DFT results

Task: estimate the r2SCAN with HSE06 band edges result for GdSi2 on diamond(001) (remark: this method failed its lab check; 4f levels left out).
Answer: electron barrier 4.26 eV and hole barrier 1.04 eV

Task: estimate the r2SCAN+rVV10 with HSE06 band edges result for MnS(100) covered by HfMo2(100) (remark: this method failed a lab check: a barrier's change between two metals on one substrate).
Answer: electron barrier 1.49 eV and hole barrier 1.33 eV

Task: estimate the r2SCAN+rVV10 result for PtS2(0001) covered by InS(101).
Answer: work of separation 0.45 J/m², shortest distance across 2.94 Å and interface dipole -0.05 eV

Q: What does r2SCAN+rVV10 with HSE06 band edges give for BAs(110) on a Ca3WO6(10-1) substrate?
A: The valence offset (film less substrate) is 4.11 eV and the conduction offset (film less substrate) is 1.25 eV.

Q: What does r2SCAN+rVV10 give for NaI(110) covered by Ra(110) (remark: this method failed a lab check: work of separation)?
A: The work of separation is 0.36 J/m².

Q: What does r2SCAN+rVV10 give for Sc5Ge3(0001) covered by HfRu(111)?
A: The work of separation is 4.54 J/m², the shortest distance across is 2.56 Å and the contact potential is 1.76 eV.

Q: What does r2SCAN+rVV10 with HSE06 band edges give for SiGe(110) covered by Ti2GaN(0001) (remark: this method failed a lab check: a barrier's change between two metals on one substrate)?
A: The electron barrier is 0.64 eV and the hole barrier is 0.36 eV.

Q: What does r2SCAN with HSE06 band edges give for CaGe2 on F-terminated diamond(110) (remark: this method failed its lab check)?
A: The electron barrier is 2.36 eV and the hole barrier is 2.94 eV.

Task: estimate the r2SCAN with hybrid band edges result for amorphous Ba0.6Ti0.4O1.2N0.13 on GaN (remark: a learned potential made the glass).
Answer: hole barrier -0.106 eV

Task: estimate the r²SCAN result for B0.8Mg0.2O1.4/InAs (remark: a learned potential made the glass; this method failed its lab check).
Answer: insulator density 1.877 g/cm³ and insulator's optical permittivity 2.125

Q: What does r2SCAN+rVV10 give for Li3As(0001) covered by Ni(111)?
A: The shortest distance across is 2.34 Å and the interface dipole is 3.04 eV.

Q: What does r²SCAN give for Sb substituting for Ge or Si at the Si/Si0.75Ge0.25(001) interface (1.66×10¹⁴/cm²) (remark: the alloy is an ordered stand-in)?
A: The energy relative to the main interface site (in place of Si, in the interior of Si0.75Ge0.25) is 0.04 eV, the energy relative to the main interface site (in place of Ge, in the interior of Si0.75Ge0.25) is 0.00 eV, the energy relative to the main interface site (in place of Si, in the sixth atomic layer of Si0.75Ge0.25) is 0.04 eV, the energy relative to the main interface site (in place of Si, in the third atomic layer of Si0.75Ge0.25) is 0.05 eV, the energy relative to the main interface site (in place of Ge, in the third atomic layer of Si0.75Ge0.25) is 0.00 eV and the energy relative to the main interface site (in place of Ge, in the second atomic layer of Si0.75Ge0.25) is 0.00 eV.